Calculated properties

FeSbSe (space group P21/c), (001) in-plane biaxial strain of -2.4% | r²SCAN | calculated band gap: 0.64 eV